Simulation summary

Q: What does HSE give for orthorhombic Al₄O₂(BO₄)(BO₃) [Cmc2₁]?
A: The formation energy from the elements is -2.9 eV per atom.
Experiment gives Al4O2(BO4)(BO3) (phase not stated) a formation enthalpy of -1121.1 kcal/mol (298 K).

Task: estimate the r2SCAN+rVV10 result for tetragonal Be₂PoTe [I-42d].
Answer: formation energy from the elements -0.3 eV per atom

Task: estimate the optB86b-vdW result for orthorhombic cesium yttrium silver telluride CsYAgTe₃ [Cmcm].
Answer: formation energy from the elements -1.0 eV per atom

Q: What does r2SCAN+rVV10 give for rhombohedral InGeSiP [R3m]?
A: The formation energy from the elements is -0.1 eV per atom.

Q: What does r2SCAN+rVV10 give for monoclinic HfNbONS₂ [P2₁]?
A: The formation energy from the elements is -2.0 eV per atom.

Q: What does r²SCAN give for orthorhombic Cu₆Zn₂Al intermetallic [Cmmm]?
A: The formation energy from the elements is -0.1 eV per atom.

Task: estimate the r2SCAN+rVV10 result for TlAgBi2Te4 [R-3m].
Answer: formation energy from the elements -0.3 eV per atom

Task: estimate the r²SCAN result for tetragonal ZnAl₂GeSb₄ [I-42m].
Answer: formation energy from the elements -0.2 eV per atom

Q: What does r²SCAN give for orthorhombic gadolinium lutetium oxide GdLuO₃ [Ibca]?
A: The formation energy from the elements is -3.8 eV per atom.

Task: estimate the r2SCAN+rVV10 result for hexagonal potassium niobium telluride KNbTe₂ [P-6m2].
Answer: formation energy from the elements -0.8 eV per atom

Q: What does r²SCAN give for cubic tin germanide Sn₁₃Ge₄ [Fd-3m]?
A: The formation energy from the elements is 0.1 eV per atom.

Q: What does r2SCAN+rVV10 give for orthorhombic ordered W₀.₅Mo₀.₅TeS [Pmma]?
A: The formation energy from the elements is -0.6 eV per atom.

Q: What does r2SCAN+rVV10 give for rhombohedral yttrium zirconium oxide Y₃ZrO₆ [R-3]?
A: The formation energy from the elements is -3.7 eV per atom.

Q: What does r2SCAN+rVV10 give for orthorhombic vanadium rhenium sulfide VReS₄ [Pmma]?
A: The formation energy from the elements is -0.9 eV per atom.

Task: estimate the r2SCAN+rVV10 result for rhombohedral CaGe₃Te₄ [R3m].
Answer: formation energy from the elements -0.5 eV per atom

Task: estimate the r²SCAN result for rhombohedral palladium beryllium silicide Pd₄Be₃Si [R3].
Answer: formation energy from the elements -0.5 eV per atom